Relaxed structures from a DFT study of the aqueous cleavage of the B-O bond of B(OH)2-OSi(OH)3 (a cluster model of borosilicate glass) by water; 2 further explicit waters

They can include metastable forms and fragments. Learned potentials proposed many of the starting structures.

The reactants' complex (1 B, 11 H, 9 O and 1 Si atoms, singlet), relaxed in B3LYP-D4 in a continuum of water:
22
pbc="F F F"
O -0.785 -0.807 2.423
Si -0.22 0.349 1.408
O -1.5 1.191 0.867
O 0.782 1.333 2.234
O 0.558 -0.371 0.173
B 1.083 -0.252 -1.096
O 2.078 0.633 -1.403
O 0.63 -1.059 -2.102
O -3.034 -0.112 -0.909
O 2.845 2.257 0.71
O -1.578 -2.461 -1.229
H -0.146 -1.368 2.888
H -2.097 0.741 0.207
H 1.54 1.732 1.741
H 2.371 1.197 -0.651
H -0.125 -1.623 -1.816
H -3.029 0.339 -1.767
H -2.568 -0.966 -1.067
H 2.84 3.203 0.49
H 3.734 2.083 1.061
H -1.949 -3.158 -1.793
H -1.429 -2.885 -0.368

The products' complex (1 B, 11 H, 9 O and 1 Si atoms, singlet), relaxed in B3LYP-D4 in a continuum of water:
22
pbc="F F F"
O 0.875 -0.206 -0.12
Si -0.141 -1.005 -1.134
O -0.792 -2.239 -0.296
O 0.651 -1.607 -2.441
O -1.318 -0.038 -1.712
B -0.247 -1.059 3.131
O 0.828 -0.431 2.584
O -1.241 -1.577 2.321
O -0.478 2.325 -2.813
O -0.375 -1.196 4.49
O 1.55 2.25 -0.906
H 1.164 0.718 -0.369
H -1.013 -2.066 0.65
H 1.431 -2.162 -2.29
H 0.823 -0.368 1.596
H -1.962 -2.008 2.806
H -1.122 3.052 -2.79
H -1.064 0.81 -2.151
H 0.361 -0.802 4.983
H 0.859 2.421 -1.586
H 1.396 2.913 -0.216
H -0.186 2.274 -3.737

An intermediate (1 B, 11 H, 9 O and 1 Si atoms, singlet), relaxed in B3LYP-D4 in a continuum of water:
22
pbc="F F F"
O -1.058 1.448 1.601
Si -0.621 1.789 0.057
O 0.957 2.224 -0.05
O -1.535 3.096 -0.31
O -0.958 0.56 -0.934
B -0.638 -0.774 -1.321
O 0.766 -0.989 -1.53
O -1.45 -1.301 -2.365
O -0.987 -1.747 0.009
O 2.369 -0.092 0.429
O 0.385 -0.888 2.092
H -0.628 0.656 1.989
H 1.615 1.507 0.113
H -1.452 3.485 -1.192
H 0.946 -1.852 -1.929
H -2.354 -0.96 -2.323
H -1.932 -1.734 0.241
H -0.481 -1.503 0.845
H 1.933 -0.534 -0.347
H 3.32 -0.26 0.353
H 1.27 -0.691 1.699
H 0.534 -1.441 2.874

An intermediate (1 B, 11 H, 9 O and 1 Si atoms, singlet), relaxed in B3LYP-D4 in a continuum of water:
22
pbc="F F F"
O -2.293 0.05 0.989
Si -0.79 -0.076 1.573
O -0.328 -1.59 1.94
O -0.772 0.94 2.844
O 0.332 0.42 0.418
B 1.287 -0.51 -0.588
O 2.395 0.309 -0.942
O 1.682 -1.652 0.193
O 0.088 2.837 -0.391
O 0.354 -0.842 -1.639
O -2.34 -1.097 -1.418
H -2.442 -0.388 0.103
H 0.455 -1.882 1.403
H 0.014 0.976 3.408
H 2.159 0.97 -1.608
H 2.505 -1.485 0.676
H 0.948 3.27 -0.518
H 0.254 1.384 0.077
H -2.575 -2.037 -1.387
H 0.772 -1.397 -2.314
H -1.359 -1.077 -1.562
H -0.345 2.878 -1.259

An intermediate (1 B, 11 H, 9 O and 1 Si atoms, singlet), relaxed in B3LYP-D4 in a continuum of water:
22
pbc="F F F"
O -2.397 -1.004 -1.81
Si -0.91 -1.175 -1.15
O -0.607 -2.716 -0.689
O 0.041 -0.699 -2.399
O -0.733 -0.219 0.167
B 0.248 -0.498 1.321
O -0.07 0.374 2.432
O 0.146 -1.895 1.751
O 1.767 2.169 -0.26
O -0.699 2.28 -0.224
O 1.582 -0.274 0.727
H -3.165 -1.262 -1.28
H -0.301 -2.731 0.254
H 0.996 -0.664 -2.244
H 0.02 1.307 2.193
H -0.584 -2.01 2.376
H -1.098 2.526 -1.078
H 2.144 2.141 -1.154
H 0.373 2.345 -0.31
H -0.841 1.257 -0.081
H 2.279 -0.477 1.367
H 1.808 1.225 0.091
